TaRuP (F4̄3m); PET-MAD-S 1.6+D3(BJ) (machine-learned potential); shear modulus (Hill average): 80.25 GPa; Young's modulus (Hill average): 215.4 GPa; elastic constant C11: 317.3 GPa; elastic constant C12: 182.8 GPa; elastic constant C44: 90.32 GPa; Poisson's ratio (Hill average): 0.342
Mg₂Zn₃S₂SeTe₂ (Cm); PET-OMat-S (machine-learned potential); shear modulus (Hill average): 22.07 GPa; Young's modulus (Hill average): 57.44 GPa; highest zone-centre vibration of the computed cell: 339.2 cm⁻¹; energy of mixing from Zn5S2SeTe2 and Mg5S2SeTe2 in the Cm structure: 21.54 meV/atom; Poisson's ratio (Hill average): 0.301; longitudinal speed of sound in a polycrystal: 4.327 km/s
RuRh2In2Ga (I4/mmm); PET-OMat-S (machine-learned potential); shear modulus (Hill average): 59.44 GPa; Young's modulus (Hill average): 158.5 GPa; highest zone-centre vibration of the computed cell: 218.9 cm⁻¹; energy of mixing from RuRh2Ga3 and RuRh2In3 in the P4/mmm structure: 36.82 meV/atom; Poisson's ratio (Hill average): 0.333; longitudinal speed of sound in a polycrystal: 4.758 km/s
CsLaTe₂ (R3m); PET-OMat-S+D3(BJ) (machine-learned potential); shear modulus (Hill average): 12.88 GPa; Young's modulus (Hill average): 33.11 GPa; elastic constant C11: 40.59 GPa; elastic constant C12: 17.47 GPa; elastic constant C13: 17.53 GPa; elastic constant C33: 46.00 GPa
ZrHf₃N₄ (I4/mmm); PET-MAD-S 1.6 (machine-learned potential); shear modulus (Hill average): 129.2 GPa; Young's modulus (Hill average): 325.1 GPa; elastic constant C11: 520.1 GPa; elastic constant C12: 77.28 GPa; elastic constant C13: 77.40 GPa; elastic constant C33: 517.8 GPa
CaBeSbH (P3m1); PET-OMAD-S (machine-learned potential); shear modulus (Hill average): 36.22 GPa; Young's modulus (Hill average): 88.81 GPa; elastic constant C11: 118.8 GPa; elastic constant C12: 34.43 GPa; elastic constant C13: 28.04 GPa; elastic constant C33: 78.39 GPa
Ba₂SnO₄ (Pbam); PET-OMat-S (machine-learned potential); shear modulus (Hill average): 36.42 GPa; Young's modulus (Hill average): 96.08 GPa; Poisson's ratio (Hill average): 0.319; longitudinal speed of sound in a polycrystal: 4.714 km/s; transverse speed of sound in a polycrystal: 2.430 km/s; elastic Debye temperature: 311.5 K
Hf₂TaC₂N (I4mm); PET-OMAD-S (machine-learned potential); shear modulus (Hill average): 164.8 GPa; Young's modulus (Hill average): 408.5 GPa; elastic constant C11: 479.7 GPa; elastic constant C12: 216.8 GPa; elastic constant C13: 97.95 GPa; elastic constant C33: 565.8 GPa
LaSc₂Ga₂ (I4/mmm); PET-OMat-S (machine-learned potential); shear modulus (Hill average): 32.60 GPa; Young's modulus (Hill average): 83.05 GPa; elastic constant C11: 82.81 GPa; elastic constant C12: 48.30 GPa; elastic constant C13: 44.37 GPa; elastic constant C33: 115.2 GPa
CdAsP (C2); PET-MAD-S 1.6 (machine-learned potential); shear modulus (Hill average): 22.59 GPa; Young's modulus (Hill average): 57.53 GPa; Poisson's ratio (Hill average): 0.274; longitudinal speed of sound in a polycrystal: 3.796 km/s; transverse speed of sound in a polycrystal: 2.119 km/s; elastic Debye temperature: 243.4 K
CaTiCu₂Ge (I4̄m2); PET-OMat-S (machine-learned potential); shear modulus (Hill average): 33.32 GPa; Young's modulus (Hill average): 87.96 GPa; elastic constant C11: 112.2 GPa; elastic constant C12: 71.10 GPa; elastic constant C13: 63.76 GPa; elastic constant C33: 111.9 GPa
Hf₃PtSe₆Te₂ (P2/m); rVV10; shear modulus (Hill average): 18.25 GPa; Young's modulus (Hill average): 46.14 GPa; Poisson's ratio (Hill average): 0.264
Rb₂KTlI₄ (P2/m); LDA; shear modulus (Hill average): 6.86 GPa; Young's modulus (Hill average): 18.11 GPa; Poisson's ratio (Hill average): 0.321; longitudinal speed of sound in a polycrystal: 2.384 km/s; transverse speed of sound in a polycrystal: 1.225 km/s
FeMn4 (I4/m); SevenNet-0 (machine-learned potential) (remark: not the ground state); shear modulus (Hill average): 74.28 GPa; Young's modulus (Hill average): 202.9 GPa; elastic constant C11: 327.4 GPa; elastic constant C12: 188.0 GPa; elastic constant C13: 236.9 GPa; elastic constant C33: 287.3 GPa
Al4As3Sb (P3m1); PET-OMat-S (machine-learned potential); shear modulus (Hill average): 34.22 GPa; Young's modulus (Hill average): 86.22 GPa; elastic constant C11: 106.7 GPa; elastic constant C12: 37.94 GPa; elastic constant C13: 30.91 GPa; elastic constant C33: 126.2 GPa
Cs₃RbAu₂HCl (Pm); GGA-PBEsol; shear modulus (Hill average): 5.31 GPa; Young's modulus (Hill average): 13.76 GPa; highest zone-centre vibration of the computed cell: 458.8 cm⁻¹; energy of mixing from Cs4Au2HCl and Rb4Au2HCl in the P2/m structure: 4.016 meV/atom; Poisson's ratio (Hill average): 0.296; longitudinal speed of sound in a polycrystal: 1.958 km/s
Nb₃Mo₂WRu₃Ni₃ (P1̄); SevenNet-l3i5 (machine-learned potential); shear modulus (Hill average): 23.71 GPa; Young's modulus (Hill average): 68.64 GPa; highest zone-centre vibration of the computed cell: 211.2 cm⁻¹; energy of mixing from NbMoRuNi and NbWRuNi in the Pmmm structure: -1.055 meV/atom; Poisson's ratio (Hill average): 0.447; longitudinal speed of sound in a polycrystal: 4.838 km/s
CsKSe (P42/mmc); MACE-MPA-0 (machine-learned potential); shear modulus (Hill average): 9.71 GPa; Young's modulus (Hill average): 24.82 GPa; elastic constant C11: 32.14 GPa; elastic constant C12: 12.78 GPa; elastic constant C13: 10.63 GPa; elastic constant C33: 34.71 GPa
ScYN₂ (Pmmn); PET-OMAD-S (machine-learned potential); shear modulus (Hill average): 134.8 GPa; Young's modulus (Hill average): 321.9 GPa; Poisson's ratio (Hill average): 0.194; longitudinal speed of sound in a polycrystal: 8.202 km/s; transverse speed of sound in a polycrystal: 5.055 km/s; elastic Debye temperature: 711.0 K
As₄Se₃ (R3̄m); rVV10; shear modulus (Hill average): 26.66 GPa; Young's modulus (Hill average): 66.73 GPa; elastic constant C11: 108.4 GPa; elastic constant C12: 30.36 GPa; elastic constant C13: 30.02 GPa; elastic constant C33: 44.17 GPa
RbCuAg2TeSe (Cm); MACE-MPA-0 (machine-learned potential); shear modulus (Hill average): 6.26 GPa; Young's modulus (Hill average): 15.95 GPa; highest zone-centre vibration of the computed cell: 286.1 cm⁻¹; energy of mixing from RbCu3TeSe and RbAg3TeSe in the P3m1 structure: -0.397 meV/atom; Poisson's ratio (Hill average): 0.275; longitudinal speed of sound in a polycrystal: 2.069 km/s
KGeF₃ (P2₁/m); GGA-PBEsol; shear modulus (Hill average): 8.00 GPa; Young's modulus (Hill average): 20.14 GPa; Poisson's ratio (Hill average): 0.259; longitudinal speed of sound in a polycrystal: 2.824 km/s; transverse speed of sound in a polycrystal: 1.611 km/s; elastic Debye temperature: 202.7 K
Sr₂CaAl (P4mm); SevenNet-0 (machine-learned potential) (remark: doubtful: it relaxed to a cell whose proportions differ from the given one's by over 8%); shear modulus (Hill average): 7.08 GPa; Young's modulus (Hill average): 18.52 GPa; elastic constant C11: 26.36 GPa; elastic constant C12: 12.08 GPa; elastic constant C13: 11.42 GPa; elastic constant C33: 23.11 GPa
Au₃Pd₂ (I4/mmm); PET-OMAD-S (machine-learned potential); shear modulus (Hill average): 36.83 GPa; Young's modulus (Hill average): 103.2 GPa; elastic constant C11: 213.4 GPa; elastic constant C12: 139.3 GPa; elastic constant C13: 168.6 GPa; elastic constant C33: 198.4 GPa
AuPS₂ (Pm); vdW-DF2; shear modulus (Hill average): 11.30 GPa; Young's modulus (Hill average): 29.27 GPa; Poisson's ratio (Hill average): 0.295
LuLaN₂ (R3̄m); SevenNet-l3i5 (machine-learned potential); shear modulus (Hill average): 75.71 GPa; Young's modulus (Hill average): 192.8 GPa; elastic constant C11: 241.0 GPa; elastic constant C12: 83.65 GPa; elastic constant C13: 85.74 GPa; elastic constant C33: 287.3 GPa
Pb₄Se₂TeS (Cm); GGA-PBEsol; shear modulus (Hill average): 29.03 GPa; Young's modulus (Hill average): 73.46 GPa; highest zone-centre vibration of the computed cell: 172.4 cm⁻¹; energy of mixing from Pb2SeTe and Pb2SeS in the C2/m structure: 5.552 meV/atom; Poisson's ratio (Hill average): 0.265; longitudinal speed of sound in a polycrystal: 3.319 km/s
HfTi₃Ga₂ (P3̄m1); MACE-MPA-0 (machine-learned potential); shear modulus (Hill average): 74.40 GPa; Young's modulus (Hill average): 187.2 GPa; elastic constant C11: 239.2 GPa; elastic constant C12: 104.0 GPa; elastic constant C13: 63.86 GPa; elastic constant C33: 226.0 GPa
CsRb₃Na₂P₂ (P3m1); SevenNet-l3i5 (machine-learned potential); shear modulus (Hill average): 8.48 GPa; Young's modulus (Hill average): 21.47 GPa; highest zone-centre vibration of the computed cell: 173.2 cm⁻¹; energy of mixing from Rb2NaP and Cs2NaP in the P63/mmc structure: 1.948 meV/atom; Poisson's ratio (Hill average): 0.267; longitudinal speed of sound in a polycrystal: 3.044 km/s
ZnAgGaSe₂S (P1); PET-OMat-S (machine-learned potential); shear modulus (Hill average): 21.63 GPa; Young's modulus (Hill average): 57.26 GPa; Poisson's ratio (Hill average): 0.323; longitudinal speed of sound in a polycrystal: 4.062 km/s; transverse speed of sound in a polycrystal: 2.075 km/s; elastic Debye temperature: 240.5 K
Ti₂Ta₃VC₄ (C2); PET-OMat-S (machine-learned potential); shear modulus (Hill average): 113.2 GPa; Young's modulus (Hill average): 287.2 GPa; highest zone-centre vibration of the computed cell: 716.5 cm⁻¹; energy of mixing from TiTa2C2 and TiV2C2 in the Immm structure: 18.37 meV/atom; Poisson's ratio (Hill average): 0.269; longitudinal speed of sound in a polycrystal: 6.027 km/s
In₆P₅As (P4̄m2); GFN1-xTB (tight binding); shear modulus (Hill average): 22.87 GPa; Young's modulus (Hill average): 61.43 GPa; elastic constant C11: 101.0 GPa; elastic constant C12: 39.80 GPa; elastic constant C13: 54.73 GPa; elastic constant C33: 85.59 GPa